Simulation summary

Crystal, Space group, System, Theory, Remark, Result
Mg2GeSiN4, Pc, "sulfur substituting for nitrogen (SN) (site 1 of 4), site fraction 1/16", DFT (LDA), -, substitution energy E_sub 3.39 eV
IrCoNiSi6, Imm2, "neutral Co interstitial, 36-atom cell, from the pure elements", DFT (r2SCAN), doubtful: it includes the strain energy of another functional's geometry, E_f 0.33 eV
Cd2AsCl, P3m1, "(11-20) surface, 8.9 Å film", PBEsol+D3(BJ), -, electron affinity 4.41 eV
TiIrSi2 (010), Pmc21, 9.3 Å thick film, DFT (r2SCAN), doubtful: it includes the strain energy of another functional's geometry, γ_surf 1.64 J/m2
Li2GaAlO4, C2/m, -, DFT (PBEsol), -, heat of formation -2.42 eV atom⁻¹
SnGeSe2, Cmc21, "(110) surface, 12.5 Å film", SCAN, -, E_vac − E_VBM 4.91 eV
PtNi4 (100), C2/m, 10.8 Å thick film, DFT (PBEsol), -, mean density of states in a window of roughly ±0.2 eV centred on E_F 1.676 states/eV per atom; spin polarization near E_F -70.75 %; highest spin moment of any atom 0.754 μB
Cs2Pb2I5Br, I4/mmm, -, DFT (PBE), -, conduction-band effective mass 0.18 mₑ
Li2NbBiO6, R-3, "(11-20) surface, 5.2 Å film", vdW-DF-cx, -, E_vac − E_VBM 6.63 eV
Hf2Ta3 (110), C2/m, 8.8 Å thick film, DFT (LDA), -, E_vac − E_F 4.25 eV
ZrPtSiGe, Pmm2, -, DFT (LDA), -, density 9.774 g/cm³; avg. NN distance r_NN 2.564 Å; lattice constant a 3.680 Å; lattice parameter b 7.314 Å; cell length c 4.886 Å; mean bond length at the Si site for 8-fold coordination 2.656 Å
In6P3SbAs2, P31m, -, HSE06+D3(BJ)-ATM, -, computed band-gap energy 0.62 eV